crystal; case; method; remark; result
pair of neutral Fe and Xe atoms in vacuum; spin treatment: unrestricted, state: lowest found; scalar-relativistic r2SCAN; -; "net number of unpaired spins (0.3 Å apart) 0.00; net number of unpaired spins (0.35 Å apart) 4; net number of unpaired spins (0.4 Å apart) 2; net number of unpaired spins (0.45 Å apart) 0.00; net number of unpaired spins (0.5 Å apart) 0.00; net number of unpaired spins (0.6 Å apart) 0.00"
an isolated pair of neutral Zr and Tc atoms; lowest electronic state found, spin-unrestricted; scalar-relativistic r2SCAN; -; "net number of unpaired spins (0.3 Å apart) 1; net number of unpaired spins (0.35 Å apart) 1; net number of unpaired spins (0.5 Å apart) 1; net number of unpaired spins (0.6 Å apart) 1; net number of unpaired spins (0.7 Å apart) 1; net number of unpaired spins (0.8 Å apart) 1"
pair of neutral Na and Cr atoms in vacuum; spin treatment: unrestricted, state: lowest found; scalar-relativistic r2SCAN; -; "net number of unpaired spins (1 Å apart) 3; net number of unpaired spins (1.1 Å apart) 3; net number of unpaired spins (1.2 Å apart) 5; net number of unpaired spins (1.3 Å apart) 5; net number of unpaired spins (1.4 Å apart) 5; net number of unpaired spins (1.5 Å apart) 5"
pair of neutral Ni and Hg atoms in vacuum; spin treatment: unrestricted, state: lowest found; scalar-relativistic r2SCAN; spin-contaminated, so the true ground state's may differ; net number of unpaired spins (1.8 Å apart) 0.00
pair of neutral Ti and Cr atoms in vacuum; spin treatment: unrestricted, state: lowest found; scalar-relativistic ωB97M-V; unlike r2SCAN's; "net number of unpaired spins (0.2 Å apart) 0.00; net number of unpaired spins (0.7 Å apart) 0.00; net number of unpaired spins (1.3 Å apart) 0.00"
pair of neutral Rb and Hf atoms in vacuum; spin treatment: unrestricted, state: lowest found; scalar-relativistic ωB97M-V; unlike r2SCAN's; net number of unpaired spins (0.5 Å apart) 1
an isolated pair of neutral Be and O atoms; lowest electronic state found, spin-unrestricted; scalar-relativistic MP2; unlike r2SCAN's; "net number of unpaired spins (0.15 Å apart) 2; net number of unpaired spins (0.6 Å apart) 2"
pair of neutral Ni and Y atoms in vacuum; spin treatment: unrestricted, state: lowest found; scalar-relativistic r2SCAN; -; "net number of unpaired spins (0.25 Å apart) 1; net number of unpaired spins (0.3 Å apart) 1; net number of unpaired spins (0.35 Å apart) 1; net number of unpaired spins (0.4 Å apart) 1; net number of unpaired spins (0.45 Å apart) 1; net number of unpaired spins (0.5 Å apart) 1"
pair of neutral Ni and Bi atoms in vacuum; spin treatment: unrestricted, state: lowest found; scalar-relativistic r2SCAN; -; "net number of unpaired spins (0.9 Å apart) 1; net number of unpaired spins (1 Å apart) 1; net number of unpaired spins (1.1 Å apart) 1; net number of unpaired spins (1.2 Å apart) 1; net number of unpaired spins (1.3 Å apart) 3; net number of unpaired spins (1.4 Å apart) 3"
pair of neutral Zn and Cs atoms in vacuum; spin treatment: unrestricted, state: lowest found; scalar-relativistic r2SCAN; -; "net number of unpaired spins (0.7 Å apart) 1; net number of unpaired spins (0.8 Å apart) 1; net number of unpaired spins (0.9 Å apart) 1; net number of unpaired spins (1 Å apart) 1; net number of unpaired spins (1.1 Å apart) 1; net number of unpaired spins (1.2 Å apart) 1"
an isolated pair of neutral Ge and Xe atoms; lowest electronic state found, spin-unrestricted; scalar-relativistic LDA; unlike r2SCAN's; "net number of unpaired spins (0.35 Å apart) 2; net number of unpaired spins (0.4 Å apart) 2; net number of unpaired spins (0.45 Å apart) 2"
an isolated pair of neutral Ca and Sn atoms; lowest electronic state found, spin-unrestricted; scalar-relativistic CCSD(T); unlike r2SCAN's; "net number of unpaired spins (0.9 Å apart) 2; net number of unpaired spins (1.1 Å apart) 0.00; net number of unpaired spins (2 Å apart) 0.00"
pair of neutral Rb and Tc atoms in vacuum; spin treatment: unrestricted, state: lowest found; scalar-relativistic MP2; unlike r2SCAN's; "net number of unpaired spins (1.6 Å apart) 2; net number of unpaired spins (1.8 Å apart) 2"
pair of neutral Na and Rb atoms in vacuum; spin treatment: unrestricted, state: lowest found; scalar-relativistic r2SCAN; -; "net number of unpaired spins (1.1 Å apart) 0.00; net number of unpaired spins (1.2 Å apart) 0.00; net number of unpaired spins (1.3 Å apart) 0.00; net number of unpaired spins (1.4 Å apart) 0.00; net number of unpaired spins (1.5 Å apart) 0.00; net number of unpaired spins (1.6 Å apart) 0.00"
an isolated pair of neutral Ni and Os atoms; lowest electronic state found, spin-unrestricted; scalar-relativistic Hartree-Fock; unlike r2SCAN's; "net number of unpaired spins (0.35 Å apart) 2; net number of unpaired spins (0.5 Å apart) 0.00; net number of unpaired spins (0.6 Å apart) 4; net number of unpaired spins (1.4 Å apart) 4; net number of unpaired spins (1.6 Å apart) 6; net number of unpaired spins (1.8 Å apart) 6"
pair of neutral Ar and Nb atoms in vacuum; spin treatment: unrestricted, state: lowest found; scalar-relativistic r2SCAN; -; "net number of unpaired spins (0.25 Å apart) 3; net number of unpaired spins (0.3 Å apart) 3; net number of unpaired spins (0.35 Å apart) 3; net number of unpaired spins (0.4 Å apart) 1; net number of unpaired spins (0.45 Å apart) 1; net number of unpaired spins (0.5 Å apart) 3"
an isolated pair of neutral Cr and Tl atoms; lowest electronic state found, spin-unrestricted; scalar-relativistic r2SCAN; spin-contaminated, so the true ground state's may differ; "net number of unpaired spins (1.4 Å apart) 3; net number of unpaired spins (1.5 Å apart) 3; net number of unpaired spins (1.6 Å apart) 5; net number of unpaired spins (1.8 Å apart) 5; net number of unpaired spins (2 Å apart) 5; net number of unpaired spins (2.2 Å apart) 5"
pair of neutral Si and Hf atoms in vacuum; spin treatment: unrestricted, state: lowest found; scalar-relativistic r2SCAN; spin-contaminated, so the true ground state's may differ; "net number of unpaired spins (1.4 Å apart) 0.00; net number of unpaired spins (1.5 Å apart) 0.00; net number of unpaired spins (1.8 Å apart) 0.00; net number of unpaired spins (2 Å apart) 0.00"
an isolated pair of neutral As and Lu atoms; lowest electronic state found, spin-unrestricted; scalar-relativistic r2SCAN; spin-contaminated, so the true ground state's may differ; "net number of unpaired spins (1.5 Å apart) 0.00; net number of unpaired spins (1.6 Å apart) 0.00"
pair of neutral He and Lu atoms in vacuum; spin treatment: unrestricted, state: lowest found; scalar-relativistic r2SCAN; -; "net number of unpaired spins (1.2 Å apart) 1; net number of unpaired spins (1.3 Å apart) 1; net number of unpaired spins (1.4 Å apart) 1; net number of unpaired spins (1.5 Å apart) 1; net number of unpaired spins (1.6 Å apart) 1; net number of unpaired spins (1.8 Å apart) 1"
pair of neutral Sn and Hf atoms in vacuum; spin treatment: unrestricted, state: lowest found; scalar-relativistic CCSD(T); unlike r2SCAN's; net number of unpaired spins (1.5 Å apart) 0.00
an isolated pair of neutral Al and Rb atoms; lowest electronic state found, spin-unrestricted; scalar-relativistic r2SCAN; -; "net number of unpaired spins (0.5 Å apart) 0.00; net number of unpaired spins (0.6 Å apart) 4; net number of unpaired spins (0.9 Å apart) 2; net number of unpaired spins (1 Å apart) 2; net number of unpaired spins (1.1 Å apart) 2; net number of unpaired spins (1.2 Å apart) 2"
pair of neutral Mg and Mo atoms in vacuum; spin treatment: unrestricted, state: lowest found; scalar-relativistic r2SCAN; -; "net number of unpaired spins (2.2 Å apart) 6; net number of unpaired spins (2.4 Å apart) 6; net number of unpaired spins (2.6 Å apart) 6; net number of unpaired spins (2.8 Å apart) 6"
pair of neutral Pd and Cd atoms in vacuum; spin treatment: unrestricted, state: lowest found; scalar-relativistic Hartree-Fock; unlike r2SCAN's; "net number of unpaired spins (0.45 Å apart) 6; net number of unpaired spins (1.1 Å apart) 4; net number of unpaired spins (1.3 Å apart) 2"